crystal & space group & functional & remark & enthalpy of mixing ΔH$_{mix}$ from the R$\bar{3}$m end members CaGe$_2$P$_2$ and CaSn$_2$P$_2$ [meV per atom] \\
\hline
Ca$_3$Sn$_5$GeP$_6$ & Cm & DFT (LDA) & doubtful: it includes the strain energy of another functional's geometry & 5.552 \\